Calculated properties

CaTcIrSi$_{2}$ (calcium technetium iridium silicide) [I$\bar{4}$m2, #119]
functional: r2SCAN
average Bader charge of Ca: 1.43 e
average Bader charge of Tc: -0.56 e
average Bader charge of Ir: -1.76 e
average Bader charge of Si: 0.44 e

Ca$_{2}$PtSi$_{3}$ (calcium platinum silicide) [P6/mmm, #191]
functional: r2SCAN
remark: metallic, and in good metals electrons carry most of the heat
K/G: 1.49
longitudinal sound velocity v$_{L}$: 5.65 km s⁻¹
transverse sound velocity: 3.36 km s⁻¹
v$_{m}$: 3.72 km s⁻¹
T$_{Debye}$: 404 K
minimum phonon thermal conductivity: 0.92 W/(m·K)

HfCuRbSe$_{2}$S [Cmcm, #63]
functional: r2SCAN
enthalpy of formation: -1.36 eV per atom

TaPd$_{2}$Cu$_{2}$ intermetallic [C2/m, #12]
functional: r2SCAN
small-sphere absorption in water over the 400–700 nm range: 11 μm²/μm³
small-sphere absorption in water over the 700–1350 nm range: 3.4 μm²/μm³